First-principles data

Crystal	Space group	System	Functional	Remark	Substitution energy [eV]
Bi$_{3}$TiBa	No. 194	Ca substituting for Ba, 1-in-6 replacement	SevenNet-l3i5 (machine-learned potential)	-	0.84
Ni$_{4}$Co$_{2}$FeMn	No. 115	Li substituting for Mn, 1-in-4 replacement	MACE-MPA-0 (machine-learned potential)	-	0.61
Co$_{4}$FeZr	No. 216	Zn substituting for Fe, 1-in-4 replacement	HSE	doubtful: it includes the strain energy of another functional's geometry	-0.20
Al$_{5}$Mo	No. 167	Li substituting for Mo, 1-in-8 replacement	r²SCAN	-	2.20
MgP$_{2}$H$_{10}$O$_{10}$	No. 2	Te substituting for P, 1-in-4 replacement	r²SCAN	doubtful: it includes the strain energy of another functional's geometry	5.57
La4MnOSe6	P63mc	Sb substituting for Se (5-fold site), 1 in 12	HSE	doubtful: it includes the strain energy of another functional's geometry	2.93
Cs2NbClI5	I4mm	F substituting for Cl, 1 in 4	PET-MAD-S 1.6 (machine-learned potential)	-	-1.82
PdVTe$_{4}$	-	Cr substituting for vanadium in a sheet, 1-in-6 replacement	GGA-PBEsol	-	0.58
chalcopyrite-type CuPN$_{2}$	-	In substituting for Cu, 1-in-8 replacement	HSE	doubtful: it includes the strain energy of another functional's geometry	4.05
silver orthothiophosphate	No. 31	Bi substituting for S (site 2 of 3), 1-in-16 replacement	HSE	-	2.36
orthorhombic Al$_{6}$Mn	-	W substituting for Mn, 1-in-4 replacement	PET-OMat-S (machine-learned potential)	-	1.03
Ga$_{3}$In$_{4}$P$_{3}$As$_{4}$	No. 8	Ti substituting for In (next to 3 As and 1 P), 1-in-12 replacement	r²SCAN	-	-0.13